According to WC, the (100) surface of PtCu3 (I4/mmm) (3.7 Å film) has a D(E) averaged from about 0.2 eV below to about 0.2 eV above E_F of 0.454 states/eV per atom. At the r2SCAN+SOC level, Zr₄AuIn₃ (P4/mmm) shows a D(E) averaged from about 0.4 eV below to about 0.4 eV above E_F of 0.624 states/eV per atom. According to EV93, a (101̄0) slab of GaAl₂N₃ (P31m) (slab thickness = 14.1 Å) has an E_vac − E_CBM of 2.45 eV. According to HSE06, a (100) slab of AcHO₂ (P2₁) (slab thickness = 12.7 Å) has a theoretical electronic band gap of 4.31 eV. At the r2SCAN level, a (100) slab of FeCo₄Ni₈ (C2/m) (slab thickness = 7.8 Å) shows a work function of 4.51 eV. At the r2SCAN level, the (100) surface of Ca2Pd6Sb (C2/m) (19.0 Å film) shows an E_surf of 1.17 J/m². According to vdW-DF-cx, a (100) slab of CsTaSBr₄ (C2) (slab thickness = 11.3 Å) has a theoretical electronic band gap of 1.98 eV. At the HSE06 level, MgLa2ZrO6 (P21/c) shows a theoretical max. energy gap near E_F of 5.976 eV and a theoretical energy separation between the highest filled and lowest empty states of 5.976 eV. According to N12, a neutral tin-site vacancy (site 2 of 2) in Sn₄GeTe₅ (C2/m) (30-atom cell, chemical potentials of the pure elements) (remark: doubtful: it includes the strain energy of another functional's geometry) has a defect formation energy of 0.44 eV. According to PBEsol, As₄Se₃O₄ (Amm2) has a volume per atom of 15.8 Å^3/atom. According to r2SCAN, a (010) slab of Ga₃Al₂As₃Sb₂ (Cm) (slab thickness = 6.2 Å) has an E_surf of 0.71 J/m². According to HISS, a (100) slab of LaAu₂GaSi (P4/nmm) (slab thickness = 10.8 Å) has a work function of 4.17 eV. According to PBEsol, a neutral iridium-site vacancy in IrB₃ (P6₃/mmc) (32 atoms per supercell) has a D(E) averaged from about 0.4 eV below to about 0.4 eV above E_F of 0.316 states/eV per atom. According to AM05, Cd₂GeTe₄ (I4̄2m) (remark: doubtful) has a directional harmonic mean hole mass ⟨1/m_h*⟩⁻¹ of 0.586 m_e. According to r2SCAN, the (110) surface of Ta2WMo3N4 (P4mm) (6.4 Å film) has an E_surf of 2.34 J/m². According to r2SCAN, a neutral aluminum-on-tin antisite defect in Sc₆AlSn (P4/mmm) (32 atoms per supercell) has a D(E) averaged from about 0.4 eV below to about 0.4 eV above E_F of 1.389 states/eV per atom. At the r2SCAN+rVV10 level, a neutral boron interstitial in ZrMnRh₂ (P4/mmm) (32-atom cell, chemical potentials of the pure elements) (remark: not the ground state; doubtful: it includes the strain energy of another functional's geometry) shows a defect formation energy of 0.35 eV. According to HSE06, vanadium at the aluminum position (next to 6 Al and 6 Co) in Co₂Al₅ (P6₃/mmc) (1 out of 20) has a D(E) averaged from about 0.4 eV below to about 0.4 eV above E_F of 0.224 states/eV per atom. At the r2SCAN+D3(BJ) level, a 2D sheet of MgBi₂Te₄ (R3̄m) (layer count 2) shows an E_vac − E_CBM of 3.94 eV. At the PBEsol level, a (010) slab of InGaS₂ (P2₁/m) (slab thickness = 7.3 Å) shows an E_surf of 0.27 J/m². At the HSE06 level, a (10-11) film of Sr4In2Ga (about 14 Å thick (on the ordered crystal's own axes), with Ca for the outermost Sr) shows a D(E) averaged from about 0.2 eV below to about 0.2 eV above E_F of 0.759 states/eV per atom. According to HSE06, In₃GaAs₂Sb₂ (Amm2) has a formation energy from the elements of -0.27 eV per atom. At the r2SCAN level, LaPtGa2 (Cmcm) shows a D(E) averaged from about 0.2 eV below to about 0.2 eV above E_F of 0.587 states/eV per atom. At the PBEsol level, a (010) slab of Ti₂ZnGe₃ (Amm2) (slab thickness = 7.3 Å) (remark: doubtful: the cells may differ in a second way, such as a distortion that only some of them made, so their differences needn't come from the stated change) shows a work function of 4.17 eV.